Relaxed structures from a DFT study of these cases:
- a Si dangling bond (backed by three Si, a centre of the Pb family) with N in place of the Si near the interface of SiO2 on Si0.75Ge0.25(110) strained to Si
- a Si dangling bond (backed by three Si, a centre of the Pb family) near the interface of SiO2 on Si0.75Ge0.25(110) strained to Si

They can include metastable forms and reference structures, such as a clean host or a free molecule. Learned potentials proposed many of the starting structures, and made any amorphous part.

A periodic cell (Ge24H5NO73Si127, charge -1, net moment 1 μB), relaxed in HSE06:
230
Lattice="10.8886 0 0 0 11.5491 0 -0.1192 0.8476 31.2664" pbc="T T T"
Si 1.498 4.095 0.544
Si 7.981 6.08 0.63
Si 1.507 0.323 0.661
Si 7.949 2.168 0.655
Si 2.859 6.038 0.694
Si 1.469 7.905 0.68
Si 2.739 9.882 0.743
Si 2.903 2.213 0.798
Si 8.07 9.942 0.831
Si 6.636 0.228 0.879
Si 6.699 4.139 0.856
Si 6.722 8.031 0.865
Si 0.017 0.304 2.536
Si 9.509 2.204 2.475
Si 0.029 4.121 2.468
Si 9.505 6.024 2.472
Ge 0.024 7.951 2.597
Si 9.551 9.928 2.634
Si 4.033 6.044 2.726
Si 4.006 9.907 2.721
Si 5.356 0.254 2.807
Si 4.055 2.187 2.809
Ge 5.419 4.125 2.831
Ge 5.405 7.989 2.816
Si 8.182 2.191 4.484
Si 1.299 4.163 4.504
Si 8.222 6.042 4.508
Si 1.255 0.269 4.565
Si 6.802 0.292 4.633
Si 2.685 6.044 4.624
Si 1.315 7.937 4.633
Ge 8.201 9.902 4.622
Ge 2.628 2.201 4.674
Si 6.88 4.128 4.677
Si 6.842 7.938 4.692
Ge 2.663 9.899 4.663
Si -0.01 0.238 6.535
Ge 9.497 2.168 6.497
Ge 0.008 4.152 6.52
Si 4.108 6.04 6.516
Si 9.522 6.088 6.475
Si 5.484 0.252 6.579
Ge 4.105 2.208 6.618
Si 5.497 4.144 6.57
Si -0.001 7.974 6.57
Si 5.458 7.964 6.591
Si 4.113 9.894 6.586
Si 9.54 9.886 6.6
Ge 8.154 6.06 8.436
Ge 1.381 0.262 8.497
Si 6.824 0.261 8.499
Si 8.157 2.186 8.483
Si 1.368 4.102 8.506
Si 6.806 4.098 8.495
Ge 2.751 6.05 8.494
Si 1.368 8 8.492
Si 6.779 8.01 8.538
Si 2.778 9.867 8.522
Si 8.18 9.896 8.515
Si 2.737 2.218 8.568
Si 9.529 2.181 10.4
Si 0.025 4.074 10.435
Ge 9.594 6.06 10.408
Si 9.557 9.897 10.421
Si 4.052 2.196 10.502
Ge 5.452 4.118 10.456
Si 4.126 6.092 10.451
Si 0.058 8.018 10.451
Si 5.486 7.984 10.504
Si 4.082 9.851 10.482
Si 0.003 11.815 10.461
Ge 5.443 11.809 10.451
Si 8.184 2.182 12.33
Si 2.717 2.176 12.436
Si 1.365 4.093 12.376
Si 6.829 4.087 12.395
Ge 8.2 6.031 12.402
Ge 2.714 6.061 12.367
Si 1.335 8.012 12.429
Si 2.748 9.881 12.427
Ge 8.223 9.903 12.408
Si 1.395 11.794 12.376
Si 6.821 11.829 12.399
Si 6.804 7.982 12.461
Ge 9.608 2.205 14.245
Si 4.099 2.159 14.35
Si 5.459 4.054 14.287
Si 9.605 6.016 14.327
Si 5.452 11.814 14.303
Si 0.127 4.108 14.365
Ge 4.12 6.049 14.356
Si -0.011 7.971 14.371
Si 5.449 8.02 14.394
Si 4.058 9.906 14.402
Si 9.555 9.892 14.406
Ge 0.14 11.803 14.414
Ge 8.261 2.176 16.238
Si 6.771 4.04 16.199
Ge 8.083 6.03 16.164
Si 8.075 9.911 16.234
Si 6.773 11.846 16.229
Si 1.592 4.011 16.268
Si 2.724 6.027 16.299
Ge 1.258 7.95 16.419
Si 6.714 8.003 16.378
Si 2.704 9.88 16.374
Si 1.52 11.896 16.429
Si 3.128 2.151 16.507
N 4.455 2.148 17.786
Si 5.334 3.725 18.036
Si 5.307 0.545 18.054
Si 0.191 4.173 18.101
Si 9.441 5.867 18.064
Si 9.696 2.288 18.173
Si 4.064 5.827 18.194
Si 9.355 10.022 18.154
Si 5.281 7.914 18.331
Si 10.542 7.957 18.3
Si 3.997 10.072 18.333
Si 0.011 11.798 18.25
O 8.386 5.329 19.229
O 8.678 2.633 19.43
O 6.272 3.674 19.403
O 8.34 10.346 19.423
O 6.204 11.993 19.448
O 1.007 4.32 19.543
O 3.174 5.832 19.582
O 3.143 10.353 19.738
O 0.826 11.594 19.67
Si 7.817 3.94 19.842
O 6.054 7.687 19.786
Si 7.212 11.06 20.322
Si 1.919 5.31 20.44
Si 0.3 7.935 20.531
Si 1.789 10.669 20.577
O 1.077 6.577 20.972
O 1.133 9.252 20.982
O 6.465 9.862 21.126
H 9.922 7.984 21.29
Si 6.059 8.3 21.27
O 8.001 4.106 21.425
O 7.887 12.019 21.434
O 2.435 4.51 21.732
O 4.614 8.272 22.016
O 1.944 11.45 21.98
O 6.999 7.373 22.228
O 3.057 2.105 22.62
O 4.894 3.987 22.609
Si 3.305 3.692 22.778
Si 8.595 4.585 22.834
O 9.094 6.133 22.89
Si 7.613 0.842 22.976
O 6.526 2.011 23.109
Si 2.035 0.988 23.168
O 9.839 3.676 23.299
Si 8.102 7.308 23.426
O 0.641 1.698 23.593
Si 6.023 3.437 23.64
Si 4.467 8.366 23.624
O 8.463 8.892 23.645
O 8.988 1.226 23.708
O 6.985 11.126 23.72
O 7.305 4.404 23.809
O 3.275 9.362 24.014
Si 10.127 2.295 24.098
O 4.09 6.902 24.223
H 0.409 9.579 24.19
O 2.89 4.058 24.308
O 5.868 8.887 24.262
Si 7.257 9.711 24.4
O 2.591 11.8 24.498
O 7.851 6.87 24.987
O 0.834 9.854 25.002
Si 2.395 10.275 25.018
O 5.306 3.319 25.09
Si 3.856 3.83 25.595
O 10.043 2.576 25.7
Si 3.575 6.731 25.754
O 1.979 6.976 25.849
O 7.629 9.972 25.946
O 10.264 7.144 26.151
O 9.008 4.893 26.311
O 3.968 5.27 26.326
Si 8.781 6.49 26.263
H 6.666 0.727 26.476
O 2.887 10.086 26.549
O 3.24 2.706 26.552
O 4.337 7.872 26.589
Si 9.44 3.462 26.918
Si 0.787 7.072 26.932
Si 6.791 10.91 26.983
O 5.345 10.262 27.178
Si 4.082 9.299 27.304
O 8.14 2.807 27.638
O 8.074 7.046 27.603
O 1.38 1.32 27.839
O 0.893 5.805 27.91
O 1.003 8.333 27.902
Si 2.647 2.302 27.985
O 10.498 3.624 28.135
O 7.505 10.906 28.427
O 9.881 12.041 28.586
O 2.168 3.654 28.733
O 9.688 9.443 28.747
Si 0.788 4.492 28.815
O 3.753 1.518 28.867
O 7.389 4.96 28.922
O 3.88 8.913 28.862
Si 7.468 3.365 29.007
Si 7.41 6.558 28.988
Si 0.55 12.131 29.007
O 5.947 2.851 29.1
O 5.901 7.138 29.089
Si 0.363 9.196 29.086
Si 8.939 10.829 29.115
O 1.12 10.625 29.161
Si 4.813 2.087 29.946
Si 4.769 7.997 29.868
O 8.322 2.934 30.324
O 8.303 6.993 30.279
O 0.673 1.33 30.435
O 0.536 4.861 30.371
O 0.494 8.526 30.545
O 3.774 7.001 30.665
O 8.831 10.921 30.713
O 5.524 0.927 30.811
O 4.002 3.07 30.937
O 5.534 8.994 30.876
H 3.562 10.748 30.868
H 5.605 5.027 31.005
